r2SCAN + spin-orbit coupling predicts that Mo3Ir in Pm-3n (remark: not checked against measurements; the lattice has imaginary phonons at 295 K in one or more functionals) has a ballistic-limit conductance per cross-sectional area, current crossing the (001) plane of 0.609 ×10¹⁵ S/m², a ballistic-limit conductance per cross-sectional area, current crossing the (110) plane of 0.679 ×10¹⁵ S/m², a ballistic-limit conductance per cross-sectional area, current crossing the (111) plane of 0.720 ×10¹⁵ S/m² and an orientation-averaged ballistic conductance per unit area of 0.678 ×10¹⁵ S/m².
DFT (PBEsol) gives Rh3Tl2S2 in R-3m (r2SCAN structure) a ballistic-limit conductance per cross-sectional area, current crossing the (0001) plane of 0.417 ×10¹⁵ S/m², a ballistic-limit conductance per cross-sectional area, current crossing the (10-10) plane of 0.370 ×10¹⁵ S/m², a ballistic-limit conductance per cross-sectional area, current crossing the (11-20) plane of 0.367 ×10¹⁵ S/m² and a ballistic-limit conductance per cross-sectional area, current crossing the (10-11) plane of 0.390 ×10¹⁵ S/m².
r2SCAN + spin-orbit coupling gives LaNiC2 in Amm2 (crystal structure from r²SCAN, cell edges a, b, c in order of increasing length) a ballistic-limit conductance per cross-sectional area, current crossing the (001) plane of 0.355 ×10¹⁵ S/m², a ballistic-limit conductance per cross-sectional area, current crossing the (100) plane of 0.532 ×10¹⁵ S/m², a ballistic-limit conductance per cross-sectional area, current crossing the (010) plane of 0.423 ×10¹⁵ S/m², a ballistic-limit conductance per cross-sectional area, current crossing the (110) plane of 0.502 ×10¹⁵ S/m², a ballistic-limit conductance per cross-sectional area, current crossing the (101) plane of 0.502 ×10¹⁵ S/m² and a ballistic-limit conductance per cross-sectional area, current crossing the (011) plane of 0.390 ×10¹⁵ S/m².
r2SCAN + spin-orbit coupling predicts that TaIrSi in Pnma (r²SCAN meta-GGA geometry, axes labelled c, a, b from longest to shortest) has a ballistic-limit conductance per cross-sectional area, current crossing the (001) plane of 0.111 ×10¹⁵ S/m², a ballistic-limit conductance per cross-sectional area, current crossing the (100) plane of 0.142 ×10¹⁵ S/m², a ballistic-limit conductance per cross-sectional area, current crossing the (010) plane of 0.165 ×10¹⁵ S/m², a ballistic-limit conductance per cross-sectional area, current crossing the (110) plane of 0.158 ×10¹⁵ S/m², a ballistic-limit conductance per cross-sectional area, current crossing the (101) plane of 0.132 ×10¹⁵ S/m² and a ballistic-limit conductance per cross-sectional area, current crossing the (011) plane of 0.158 ×10¹⁵ S/m².
HSE06 hybrid DFT gives HfCo2Si2 in I4/mmm (remark: not checked against measurements; this method has a lower state, which isn't used) a ballistic-limit conductance per cross-sectional area, current crossing the (001) plane of 0.710 ×10¹⁵ S/m², a ballistic-limit conductance per cross-sectional area, current crossing the (100) plane of 0.466 ×10¹⁵ S/m², a ballistic-limit conductance per cross-sectional area, current crossing the (110) plane of 0.439 ×10¹⁵ S/m², a ballistic-limit conductance per cross-sectional area, current crossing the (101) plane of 0.498 ×10¹⁵ S/m², a ballistic-limit conductance per cross-sectional area, current crossing the (111) plane of 0.473 ×10¹⁵ S/m² and an orientation-averaged ballistic conductance per unit area of 0.549 ×10¹⁵ S/m².
LAK predicts that Li2PtIn in F-43m (at the r2SCAN equilibrium geometry) has a ballistic-limit conductance per cross-sectional area, current crossing the (001) plane of 0.820 ×10¹⁵ S/m², a ballistic-limit conductance per cross-sectional area, current crossing the (110) plane of 0.781 ×10¹⁵ S/m² and a ballistic-limit conductance per cross-sectional area, current crossing the (111) plane of 0.786 ×10¹⁵ S/m².
HSE06 hybrid DFT gives LuCuSi in P63/mmc (at the r2SCAN equilibrium geometry) a ballistic-limit conductance per cross-sectional area, current crossing the (0001) plane of 0.144 ×10¹⁵ S/m², a ballistic-limit conductance per cross-sectional area, current crossing the (10-10) plane of 0.284 ×10¹⁵ S/m², a ballistic-limit conductance per cross-sectional area, current crossing the (11-20) plane of 0.290 ×10¹⁵ S/m² and a ballistic-limit conductance per cross-sectional area, current crossing the (10-11) plane of 0.269 ×10¹⁵ S/m².
r2SCAN + spin-orbit coupling gives ε1-Cu3Ge (r2SCAN-optimized geometry with lattice parameters a < c < b) a ballistic-limit conductance per cross-sectional area, current crossing the (001) plane of 0.703 ×10¹⁵ S/m², a ballistic-limit conductance per cross-sectional area, current crossing the (100) plane of 0.808 ×10¹⁵ S/m², a ballistic-limit conductance per cross-sectional area, current crossing the (010) plane of 0.805 ×10¹⁵ S/m², a ballistic-limit conductance per cross-sectional area, current crossing the (110) plane of 0.835 ×10¹⁵ S/m², a ballistic-limit conductance per cross-sectional area, current crossing the (101) plane of 0.795 ×10¹⁵ S/m² and a ballistic-limit conductance per cross-sectional area, current crossing the (011) plane of 0.746 ×10¹⁵ S/m².
HSE06 hybrid DFT predicts that TaReSi in Ima2 (r²SCAN geometry, c < a < b setting) has a ballistic-limit conductance per cross-sectional area, current crossing the (001) plane of 0.0921 ×10¹⁵ S/m², a ballistic-limit conductance per cross-sectional area, current crossing the (100) plane of 0.129 ×10¹⁵ S/m², a ballistic-limit conductance per cross-sectional area, current crossing the (010) plane of 0.147 ×10¹⁵ S/m², a ballistic-limit conductance per cross-sectional area, current crossing the (110) plane of 0.132 ×10¹⁵ S/m², a ballistic-limit conductance per cross-sectional area, current crossing the (101) plane of 0.131 ×10¹⁵ S/m² and a ballistic-limit conductance per cross-sectional area, current crossing the (011) plane of 0.121 ×10¹⁵ S/m².
DFT (PBEsol) predicts that BaIrIn2 in Cmcm (r2SCAN-optimized geometry with lattice parameters a < c < b) has a ballistic-limit conductance per cross-sectional area, current crossing the (111) plane of 0.405 ×10¹⁵ S/m².
DFT (PBEsol) predicts that YPtSn in Pnma (r²SCAN meta-GGA geometry, axes labelled c, a, b from longest to shortest) has a ballistic-limit conductance per cross-sectional area, current crossing the (111) plane of 0.447 ×10¹⁵ S/m².
LAK gives La2Ni5C3 in P4/mbm (r2SCAN structure) a ballistic-limit conductance per cross-sectional area, current crossing the (001) plane of 0.0895 ×10¹⁵ S/m², a ballistic-limit conductance per cross-sectional area, current crossing the (100) plane of 0.0846 ×10¹⁵ S/m², a ballistic-limit conductance per cross-sectional area, current crossing the (110) plane of 0.0781 ×10¹⁵ S/m², a ballistic-limit conductance per cross-sectional area, current crossing the (101) plane of 0.0921 ×10¹⁵ S/m² and a ballistic-limit conductance per cross-sectional area, current crossing the (111) plane of 0.0912 ×10¹⁵ S/m².
LAK predicts that ScPtP in Pnma (r²SCAN meta-GGA geometry, axes labelled c, a, b from longest to shortest) (remark: its Fermi surface is small, so slight doping could change this greatly) has a ballistic-limit conductance per cross-sectional area, current crossing the (111) plane of 0.0489 ×10¹⁵ S/m².
HSE06 hybrid DFT predicts that Li2RhGa in F-43m (at the r2SCAN equilibrium geometry) has a ballistic-limit conductance per cross-sectional area, current crossing the (001) plane of 0.819 ×10¹⁵ S/m², a ballistic-limit conductance per cross-sectional area, current crossing the (110) plane of 0.770 ×10¹⁵ S/m² and a ballistic-limit conductance per cross-sectional area, current crossing the (111) plane of 0.774 ×10¹⁵ S/m².
r2SCAN meta-GGA predicts that C54-TiSi2 (crystal structure from r²SCAN, cell edges a, b, c in order of increasing length) has a ballistic-limit conductance per cross-sectional area, current crossing the (001) plane of 0.535 ×10¹⁵ S/m², a ballistic-limit conductance per cross-sectional area, current crossing the (100) plane of 0.672 ×10¹⁵ S/m², a ballistic-limit conductance per cross-sectional area, current crossing the (010) plane of 0.593 ×10¹⁵ S/m², a ballistic-limit conductance per cross-sectional area, current crossing the (110) plane of 0.656 ×10¹⁵ S/m², a ballistic-limit conductance per cross-sectional area, current crossing the (101) plane of 0.644 ×10¹⁵ S/m² and a ballistic-limit conductance per cross-sectional area, current crossing the (011) plane of 0.612 ×10¹⁵ S/m².
r2SCAN meta-GGA predicts that B2 TiRu in Pm-3m (at the r2SCAN equilibrium geometry) has a ballistic-limit conductance per cross-sectional area, current crossing the (001) plane of 0.457 ×10¹⁵ S/m², a ballistic-limit conductance per cross-sectional area, current crossing the (110) plane of 0.451 ×10¹⁵ S/m² and a ballistic-limit conductance per cross-sectional area, current crossing the (111) plane of 0.455 ×10¹⁵ S/m².
r2SCAN + spin-orbit coupling predicts that YNiAl2 in Cmcm (r2SCAN-optimized geometry with lattice parameters a < c < b) has a ballistic-limit conductance per cross-sectional area, current crossing the (111) plane of 0.483 ×10¹⁵ S/m².
r2SCAN + spin-orbit coupling gives Ti3SiC2 in P63/mmc (remark: not checked against measurements) a ballistic-limit conductance per cross-sectional area, current crossing the (0001) plane of 0.451 ×10¹⁵ S/m², a ballistic-limit conductance per cross-sectional area, current crossing the (10-10) plane of 0.465 ×10¹⁵ S/m², a ballistic-limit conductance per cross-sectional area, current crossing the (11-20) plane of 0.468 ×10¹⁵ S/m², a ballistic-limit conductance per cross-sectional area, current crossing the (10-11) plane of 0.474 ×10¹⁵ S/m² and an orientation-averaged ballistic conductance per unit area of 0.488 ×10¹⁵ S/m².
HSE06 hybrid DFT gives Ca2Ag7 in Cmcm (r²SCAN meta-GGA geometry, axes labelled c, a, b from longest to shortest) a ballistic-limit conductance per cross-sectional area, current crossing the (111) plane of 0.450 ×10¹⁵ S/m².
r2SCAN + spin-orbit coupling gives NiSb3 in Im-3 (at the r2SCAN equilibrium geometry) a ballistic-limit conductance per cross-sectional area, current crossing the (001) plane of 0.396 ×10¹⁵ S/m², a ballistic-limit conductance per cross-sectional area, current crossing the (110) plane of 0.423 ×10¹⁵ S/m² and a ballistic-limit conductance per cross-sectional area, current crossing the (111) plane of 0.431 ×10¹⁵ S/m².
RPBE predicts that beta′-CuZn (remark: not checked against measurements) has a ballistic-limit conductance per cross-sectional area, current crossing the (001) plane of 1.01 ×10¹⁵ S/m², a ballistic-limit conductance per cross-sectional area, current crossing the (110) plane of 0.989 ×10¹⁵ S/m², a ballistic-limit conductance per cross-sectional area, current crossing the (111) plane of 1.05 ×10¹⁵ S/m² and an orientation-averaged ballistic conductance per unit area of 1.01 ×10¹⁵ S/m².
r2SCAN meta-GGA gives Y2MgCu2 in P4/mbm (r2SCAN structure) a ballistic-limit conductance per cross-sectional area, current crossing the (001) plane of 0.597 ×10¹⁵ S/m², a ballistic-limit conductance per cross-sectional area, current crossing the (100) plane of 0.613 ×10¹⁵ S/m², a ballistic-limit conductance per cross-sectional area, current crossing the (110) plane of 0.602 ×10¹⁵ S/m², a ballistic-limit conductance per cross-sectional area, current crossing the (101) plane of 0.649 ×10¹⁵ S/m² and a ballistic-limit conductance per cross-sectional area, current crossing the (111) plane of 0.656 ×10¹⁵ S/m².
DFT (PBEsol) gives CaPtGa in Pnma (r2SCAN structure, axes b < a < c) a ballistic-limit conductance per cross-sectional area, current crossing the (111) plane of 0.587 ×10¹⁵ S/m².
LAK gives LaAuCd in P-62m (at the r2SCAN equilibrium geometry) a ballistic-limit conductance per cross-sectional area, current crossing the (0001) plane of 0.564 ×10¹⁵ S/m², a ballistic-limit conductance per cross-sectional area, current crossing the (10-10) plane of 0.407 ×10¹⁵ S/m², a ballistic-limit conductance per cross-sectional area, current crossing the (11-20) plane of 0.405 ×10¹⁵ S/m² and a ballistic-limit conductance per cross-sectional area, current crossing the (10-11) plane of 0.546 ×10¹⁵ S/m².